Relaxed structures from a DFT study of the reaction SiHCl* → SiH* + Cl* (decomposition of an adsorbed fragment; the group's Cl moves to a surface Ge atom that is two bonds from its site) bridging the two atoms of one dimer (Ge and Ge) on otherwise clean Si(001)-2×1, with its top layer of Ge

They can include metastable forms, forms that only their symmetry keeps from distorting, and reference structures, such as a clean host or a free molecule. Many lattices were held, and may come from another functional. Learned potentials proposed many of the starting structures, and made any amorphous part.

A slab (1 Cl, 16 Ge, 33 H and 97 Si atoms), relaxed in r2SCAN+rVV10 with the first 64 atoms held:
147
Lattice="15.3748 0 0 0 15.3748 0 0 0 25" pbc="T T F"
H 1.922 0.789 6
H 5.766 0.789 6
H 9.609 0.789 6
H 13.453 0.789 6
H 1.922 3.055 6
H 5.766 3.055 6
H 9.609 3.055 6
H 13.453 3.055 6
H 1.922 4.633 6
H 5.766 4.633 6
H 9.609 4.633 6
H 13.453 4.633 6
H 1.922 6.899 6
H 5.766 6.899 6
H 9.609 6.899 6
H 13.453 6.899 6
H 1.922 8.476 6
H 5.766 8.476 6
H 9.609 8.476 6
H 13.453 8.476 6
H 1.922 10.742 6
H 5.766 10.742 6
H 9.609 10.742 6
H 13.453 10.742 6
H 1.922 12.32 6
H 5.766 12.32 6
H 9.609 12.32 6
H 13.453 12.32 6
H 1.922 14.586 6
H 5.766 14.586 6
H 9.609 14.586 6
H 13.453 14.586 6
Si 1.922 1.922 6.968
Si 5.766 1.922 6.968
Si 9.609 1.922 6.968
Si 13.453 1.922 6.968
Si 1.922 5.766 6.968
Si 5.766 5.766 6.968
Si 9.609 5.766 6.968
Si 13.453 5.766 6.968
Si 1.922 9.609 6.968
Si 5.766 9.609 6.968
Si 9.609 9.609 6.968
Si 13.453 9.609 6.968
Si 1.922 13.453 6.968
Si 5.766 13.453 6.968
Si 9.609 13.453 6.968
Si 13.453 13.453 6.968
Si 0 1.922 8.327
Si 3.844 1.922 8.327
Si 7.687 1.922 8.327
Si 11.531 1.922 8.327
Si 0 5.766 8.327
Si 3.844 5.766 8.327
Si 7.687 5.766 8.327
Si 11.531 5.766 8.327
Si 0 9.609 8.327
Si 3.844 9.609 8.327
Si 7.687 9.609 8.327
Si 11.531 9.609 8.327
Si 0 13.453 8.327
Si 3.844 13.453 8.327
Si 7.687 13.453 8.327
Si 11.531 13.453 8.327
Si 3.86 -0.001 9.686
Si 7.64 -0.001 9.687
Si 11.544 0.003 9.683
Si 3.884 3.838 9.672
Si 11.571 3.85 9.694
Si 15.363 3.84 9.673
Si 7.676 3.851 9.689
Si 3.856 7.687 9.678
Si 7.648 7.687 9.684
Si 11.552 7.685 9.677
Si 15.328 7.687 9.68
Si 3.89 11.534 9.677
Si 7.674 11.532 9.685
Si 11.577 11.53 9.686
Si 15.363 11.533 9.681
Si 15.324 15.373 9.683
Si 9.591 0.001 10.967
Si 1.941 3.838 10.955
Si 9.625 3.863 11
Si 1.902 7.69 10.96
Si 9.603 7.706 10.962
Si 1.946 11.533 10.961
Si 9.628 11.557 10.972
Si 1.899 15.37 10.961
Si 5.776 3.818 11.094
Si 13.484 3.822 11.1
Si 5.745 7.69 11.102
Si 13.434 7.684 11.111
Si 5.78 11.548 11.105
Si 13.48 11.537 11.107
Si 5.744 15.363 11.122
Si 13.428 15.361 11.115
Si 1.922 1.919 12.293
Si 9.607 1.926 12.308
Si 1.919 5.762 12.283
Si 9.633 5.825 12.342
Si 1.921 9.61 12.297
Si 9.623 9.615 12.287
Si 1.923 13.451 12.302
Si 9.595 13.47 12.316
Si 5.763 1.913 12.514
Si 13.457 1.906 12.504
Si 5.712 5.744 12.458
Si 13.481 5.74 12.477
Si 5.737 9.619 12.48
Si 13.454 9.617 12.49
Si 13.437 13.447 12.519
Si 5.781 13.451 12.531
Si 7.689 5.737 13.733
Si 7.749 9.682 13.704
Si 7.751 1.745 13.805
Si 0.073 1.781 13.785
Si 3.767 2.043 13.785
Si 11.463 2.005 13.777
Si 3.754 5.628 13.782
Si 11.513 5.599 13.775
Si 0.08 5.883 13.774
Si 0.066 9.485 13.777
Si 3.768 9.751 13.794
Si 11.46 9.771 13.757
Si 3.776 13.318 13.792
Si 11.448 13.292 13.81
Si 7.785 13.54 13.794
Si 0.066 13.573 13.782
Ge 0.937 3.832 14.591
Ge 8.671 3.757 14.62
Ge 2.91 7.692 14.585
Ge 0.937 11.529 14.597
Ge 10.575 15.341 14.601
Ge 2.906 15.366 14.596
Ge 11.078 7.694 14.799
Ge 8.208 7.716 14.93
Ge 8.469 11.574 14.975
Ge 3.32 3.836 15.402
Ge 11.055 3.807 15.38
Ge 0.522 7.684 15.385
Ge 3.322 11.535 15.421
Ge 10.997 11.503 15.428
Ge 8.194 15.335 15.413
Ge 0.522 15.364 15.4
Si 9.699 7.483 16.698
H 9.628 5.976 16.803
Cl 7.385 11.486 16.897

A slab (1 Cl, 16 Ge, 33 H and 97 Si atoms), relaxed in r2SCAN+rVV10 with the first 64 atoms held:
147
Lattice="15.3748 0 0 0 15.3748 0 0 0 25" pbc="T T F"
H 1.922 0.789 6
H 5.766 0.789 6
H 9.609 0.789 6
H 13.453 0.789 6
H 1.922 3.055 6
H 5.766 3.055 6
H 9.609 3.055 6
H 13.453 3.055 6
H 1.922 4.633 6
H 5.766 4.633 6
H 9.609 4.633 6
H 13.453 4.633 6
H 1.922 6.899 6
H 5.766 6.899 6
H 9.609 6.899 6
H 13.453 6.899 6
H 1.922 8.476 6
H 5.766 8.476 6
H 9.609 8.476 6
H 13.453 8.476 6
H 1.922 10.742 6
H 5.766 10.742 6
H 9.609 10.742 6
H 13.453 10.742 6
H 1.922 12.32 6
H 5.766 12.32 6
H 9.609 12.32 6
H 13.453 12.32 6
H 1.922 14.586 6
H 5.766 14.586 6
H 9.609 14.586 6
H 13.453 14.586 6
Si 1.922 1.922 6.968
Si 5.766 1.922 6.968
Si 9.609 1.922 6.968
Si 13.453 1.922 6.968
Si 1.922 5.766 6.968
Si 5.766 5.766 6.968
Si 9.609 5.766 6.968
Si 13.453 5.766 6.968
Si 1.922 9.609 6.968
Si 5.766 9.609 6.968
Si 9.609 9.609 6.968
Si 13.453 9.609 6.968
Si 1.922 13.453 6.968
Si 5.766 13.453 6.968
Si 9.609 13.453 6.968
Si 13.453 13.453 6.968
Si 0 1.922 8.327
Si 3.844 1.922 8.327
Si 7.687 1.922 8.327
Si 11.531 1.922 8.327
Si 0 5.766 8.327
Si 3.844 5.766 8.327
Si 7.687 5.766 8.327
Si 11.531 5.766 8.327
Si 0 9.609 8.327
Si 3.844 9.609 8.327
Si 7.687 9.609 8.327
Si 11.531 9.609 8.327
Si 0 13.453 8.327
Si 3.844 13.453 8.327
Si 7.687 13.453 8.327
Si 11.531 13.453 8.327
Si 3.863 0 9.688
Si 7.636 -0.001 9.686
Si 3.886 3.839 9.673
Si 15.364 3.839 9.676
Si 7.669 3.852 9.693
Si 11.562 3.854 9.697
Si 3.864 7.685 9.682
Si 7.649 7.685 9.685
Si 11.551 7.686 9.678
Si 15.334 7.688 9.676
Si 3.883 11.535 9.673
Si 7.671 11.533 9.68
Si 11.58 11.532 9.682
Si 15.358 11.533 9.68
Si 11.541 15.372 9.683
Si 15.327 15.372 9.681
Si 1.9 0.001 10.96
Si 9.585 0.017 10.964
Si 1.943 3.837 10.96
Si 9.615 3.867 11.006
Si 1.906 7.685 10.957
Si 9.601 7.68 10.967
Si 1.94 11.532 10.957
Si 9.629 11.552 10.959
Si 5.746 0.01 11.129
Si 5.769 3.817 11.104
Si 13.477 3.823 11.096
Si 5.753 7.669 11.115
Si 13.44 7.685 11.102
Si 5.776 11.547 11.095
Si 13.476 11.537 11.113
Si 13.431 15.366 11.108
Si 1.92 1.919 12.301
Si 9.551 1.929 12.297
Si 1.922 5.762 12.289
Si 1.92 9.608 12.288
Si 9.641 9.61 12.265
Si 1.918 13.452 12.292
Si 9.606 13.466 12.309
Si 9.592 5.821 12.374
Si 5.797 1.92 12.539
Si 13.459 1.908 12.5
Si 5.75 5.733 12.491
Si 13.491 5.744 12.466
Si 5.724 9.62 12.463
Si 13.465 9.612 12.491
Si 5.758 13.451 12.51
Si 13.448 13.455 12.519
Si 11.438 1.941 13.729
Si 11.519 5.675 13.742
Si 7.737 9.627 13.687
Si 11.462 9.729 13.75
Si 0.069 1.785 13.791
Si 7.789 1.944 13.827
Si 3.779 2.051 13.782
Si 3.767 5.618 13.78
Si 7.707 5.55 13.802
Si 0.08 5.881 13.778
Si 0.075 9.477 13.779
Si 3.761 9.74 13.785
Si 3.764 13.327 13.785
Si 11.454 13.333 13.809
Si 0.073 13.58 13.788
Si 7.746 13.604 13.8
Ge 2.905 0.006 14.595
Ge 0.934 3.832 14.602
Ge 2.913 7.676 14.583
Ge 0.936 11.528 14.593
Ge 8.683 11.596 14.613
Ge 10.506 15.34 14.635
Ge 8.185 7.632 14.862
Ge 11.061 7.695 14.878
Ge 10.679 3.816 15.022
Ge 8.13 0.056 15.375
Ge 3.321 3.835 15.408
Ge 8.147 3.775 15.418
Ge 0.525 7.679 15.391
Ge 3.319 11.533 15.402
Ge 11.06 11.504 15.387
Ge 0.522 15.37 15.407
Si 9.623 7.491 16.704
H 9.634 5.99 16.836
Cl 11.84 3.777 16.903

A slab (1 Cl, 16 Ge, 35 H and 97 Si atoms), relaxed in r2SCAN+rVV10 with the first 64 atoms held:
149
Lattice="15.3748 0 0 0 15.3748 0 0 0 25" pbc="T T F"
H 1.922 0.789 6
H 5.766 0.789 6
H 9.609 0.789 6
H 13.453 0.789 6
H 1.922 3.055 6
H 5.766 3.055 6
H 9.609 3.055 6
H 13.453 3.055 6
H 1.922 4.633 6
H 5.766 4.633 6
H 9.609 4.633 6
H 13.453 4.633 6
H 1.922 6.899 6
H 5.766 6.899 6
H 9.609 6.899 6
H 13.453 6.899 6
H 1.922 8.476 6
H 5.766 8.476 6
H 9.609 8.476 6
H 13.453 8.476 6
H 1.922 10.742 6
H 5.766 10.742 6
H 9.609 10.742 6
H 13.453 10.742 6
H 1.922 12.32 6
H 5.766 12.32 6
H 9.609 12.32 6
H 13.453 12.32 6
H 1.922 14.586 6
H 5.766 14.586 6
H 9.609 14.586 6
H 13.453 14.586 6
Si 1.922 1.922 6.968
Si 5.766 1.922 6.968
Si 9.609 1.922 6.968
Si 13.453 1.922 6.968
Si 1.922 5.766 6.968
Si 5.766 5.766 6.968
Si 9.609 5.766 6.968
Si 13.453 5.766 6.968
Si 1.922 9.609 6.968
Si 5.766 9.609 6.968
Si 9.609 9.609 6.968
Si 13.453 9.609 6.968
Si 1.922 13.453 6.968
Si 5.766 13.453 6.968
Si 9.609 13.453 6.968
Si 13.453 13.453 6.968
Si 0 1.922 8.327
Si 3.844 1.922 8.327
Si 7.687 1.922 8.327
Si 11.531 1.922 8.327
Si 0 5.766 8.327
Si 3.844 5.766 8.327
Si 7.687 5.766 8.327
Si 11.531 5.766 8.327
Si 0 9.609 8.327
Si 3.844 9.609 8.327
Si 7.687 9.609 8.327
Si 11.531 9.609 8.327
Si 0 13.453 8.327
Si 3.844 13.453 8.327
Si 7.687 13.453 8.327
Si 11.531 13.453 8.327
Si 3.863 -0.001 9.684
Si 7.643 -0.001 9.686
Si 15.331 -0.001 9.68
Si 3.891 3.842 9.682
Si 7.665 3.841 9.672
Si 11.575 3.842 9.678
Si 15.359 3.845 9.685
Si 3.861 7.688 9.686
Si 7.65 7.688 9.689
Si 11.548 7.69 9.682
Si 15.324 7.689 9.687
Si 3.891 11.532 9.681
Si 7.67 11.535 9.675
Si 11.578 11.533 9.68
Si 15.356 11.53 9.685
Si 11.546 15.372 9.679
Si 9.619 3.847 10.942
Si 9.624 11.532 10.948
Si 1.905 0.001 10.96
Si 9.596 0 10.965
Si 1.944 3.846 10.963
Si 1.901 7.687 10.964
Si 9.601 7.692 10.973
Si 1.942 11.529 10.959
Si 5.787 3.834 11.112
Si 13.466 3.85 11.114
Si 5.752 7.687 11.118
Si 13.427 7.696 11.123
Si 5.788 11.535 11.108
Si 13.469 11.528 11.12
Si 5.748 15.373 11.122
Si 13.434 15.368 11.106
Si 1.928 1.923 12.296
Si 9.581 1.928 12.274
Si 1.924 5.766 12.303
Si 9.613 5.761 12.276
Si 1.921 9.61 12.299
Si 9.637 9.624 12.291
Si 9.613 13.447 12.299
Si 1.925 13.452 12.291
Si 5.773 1.916 12.521
Si 13.47 1.917 12.493
Si 5.76 5.759 12.503
Si 13.45 5.768 12.514
Si 5.759 9.618 12.505
Si 13.431 9.617 12.532
Si 5.77 13.447 12.516
Si 13.455 13.454 12.51
Si 11.455 1.945 13.731
Si 7.785 5.776 13.735
Si 0.078 1.793 13.785
Si 7.782 1.798 13.779
Si 3.775 2.055 13.791
Si 3.775 5.634 13.795
Si 11.424 5.752 13.76
Si 0.071 5.895 13.79
Si 0.066 9.479 13.788
Si 7.775 9.588 13.757
Si 3.77 9.741 13.791
Si 11.417 9.735 13.806
Si 3.77 13.325 13.786
Si 11.466 13.308 13.796
Si 0.077 13.578 13.781
Si 7.769 13.576 13.798
Ge 2.909 0.003 14.595
Ge 0.94 3.845 14.596
Ge 2.916 7.687 14.602
Ge 0.936 11.527 14.596
Ge 10.536 15.32 14.614
Ge 8.69 11.574 14.662
Ge 8.34 3.803 14.946
Ge 10.833 3.835 15.046
Ge 11.072 7.723 15.013
Ge 8.09 7.677 15.106
Ge 8.162 0.006 15.408
Ge 3.322 3.843 15.415
Ge 0.527 7.689 15.403
Ge 3.319 11.535 15.405
Ge 11.079 11.529 15.435
Ge 0.525 15.371 15.397
H 11.37 3.81 16.484
Si 9.659 7.639 16.853
Cl 7.511 3.861 16.977
H 9.64 6.359 17.598
H 9.62 8.83 17.734

A slab (1 Cl, 16 Ge, 33 H and 97 Si atoms), relaxed in r2SCAN+rVV10 with the first 64 atoms held:
147
Lattice="15.3748 0 0 0 15.3748 0 0 0 25" pbc="T T F"
H 1.922 0.789 6
H 5.766 0.789 6
H 9.609 0.789 6
H 13.453 0.789 6
H 1.922 3.055 6
H 5.766 3.055 6
H 9.609 3.055 6
H 13.453 3.055 6
H 1.922 4.633 6
H 5.766 4.633 6
H 9.609 4.633 6
H 13.453 4.633 6
H 1.922 6.899 6
H 5.766 6.899 6
H 9.609 6.899 6
H 13.453 6.899 6
H 1.922 8.476 6
H 5.766 8.476 6
H 9.609 8.476 6
H 13.453 8.476 6
H 1.922 10.742 6
H 5.766 10.742 6
H 9.609 10.742 6
H 13.453 10.742 6
H 1.922 12.32 6
H 5.766 12.32 6
H 9.609 12.32 6
H 13.453 12.32 6
H 1.922 14.586 6
H 5.766 14.586 6
H 9.609 14.586 6
H 13.453 14.586 6
Si 1.922 1.922 6.968
Si 5.766 1.922 6.968
Si 9.609 1.922 6.968
Si 13.453 1.922 6.968
Si 1.922 5.766 6.968
Si 5.766 5.766 6.968
Si 9.609 5.766 6.968
Si 13.453 5.766 6.968
Si 1.922 9.609 6.968
Si 5.766 9.609 6.968
Si 9.609 9.609 6.968
Si 13.453 9.609 6.968
Si 1.922 13.453 6.968
Si 5.766 13.453 6.968
Si 9.609 13.453 6.968
Si 13.453 13.453 6.968
Si 0 1.922 8.327
Si 3.844 1.922 8.327
Si 7.687 1.922 8.327
Si 11.531 1.922 8.327
Si 0 5.766 8.327
Si 3.844 5.766 8.327
Si 7.687 5.766 8.327
Si 11.531 5.766 8.327
Si 0 9.609 8.327
Si 3.844 9.609 8.327
Si 7.687 9.609 8.327
Si 11.531 9.609 8.327
Si 0 13.453 8.327
Si 3.844 13.453 8.327
Si 7.687 13.453 8.327
Si 11.531 13.453 8.327
Si 7.64 0 9.684
Si 15.329 -0.001 9.679
Si 3.891 3.841 9.679
Si 7.675 3.846 9.685
Si 11.569 3.846 9.687
Si 15.361 3.842 9.679
Si 3.859 7.689 9.682
Si 7.652 7.686 9.689
Si 11.546 7.687 9.683
Si 15.326 7.689 9.681
Si 3.891 11.532 9.68
Si 7.67 11.534 9.677
Si 11.577 11.532 9.682
Si 15.358 11.532 9.681
Si 3.861 15.373 9.683
Si 11.545 15.373 9.68
Si 1.902 0 10.959
Si 9.593 0.006 10.963
Si 1.943 3.842 10.958
Si 9.624 3.857 10.983
Si 1.901 7.687 10.959
Si 9.601 7.684 10.982
Si 1.942 11.531 10.957
Si 9.623 11.536 10.954
Si 5.784 3.83 11.109
Si 13.473 3.838 11.105
Si 5.748 7.689 11.111
Si 13.432 7.694 11.113
Si 5.786 11.537 11.108
Si 13.473 11.533 11.114
Si 5.744 15.371 11.118
Si 13.433 15.368 11.106
Si 1.925 1.922 12.295
Si 9.575 1.926 12.294
Si 1.921 5.764 12.291
Si 9.608 5.78 12.343
Si 1.92 9.61 12.291
Si 9.64 9.617 12.288
Si 1.923 13.452 12.291
Si 9.609 13.454 12.298
Si 5.768 1.912 12.517
Si 13.469 1.914 12.493
Si 5.737 5.76 12.487
Si 13.471 5.757 12.489
Si 5.753 9.616 12.5
Si 13.443 9.618 12.511
Si 5.769 13.448 12.516
Si 13.453 13.455 12.509
Si 11.463 1.962 13.746
Si 7.767 9.591 13.749
Si 0.076 1.79 13.784
Si 7.768 1.791 13.782
Si 3.772 2.052 13.788
Si 3.762 5.631 13.787
Si 11.492 5.744 13.773
Si 7.723 5.774 13.755
Si 0.075 5.89 13.778
Si 0.067 9.482 13.778
Si 3.764 9.74 13.787
Si 11.444 9.73 13.782
Si 3.769 13.325 13.785
Si 11.46 13.323 13.793
Si 0.075 13.58 13.782
Si 7.765 13.587 13.8
Ge 2.906 0.002 14.595
Ge 0.939 3.841 14.593
Ge 2.901 7.686 14.591
Ge 0.935 11.529 14.594
Ge 8.699 11.58 14.64
Ge 10.54 15.338 14.618
Ge 8.31 3.799 14.943
Ge 11.014 7.731 14.972
Ge 10.826 3.847 15.07
Ge 8.262 7.683 15.068
Ge 8.16 0.009 15.419
Ge 3.323 3.841 15.411
Ge 0.515 7.687 15.39
Ge 3.318 11.533 15.402
Ge 11.081 11.524 15.411
Ge 0.522 15.371 15.399
Cl 7.438 3.812 16.952
H 9.693 6.095 16.987
Si 9.699 7.61 16.953
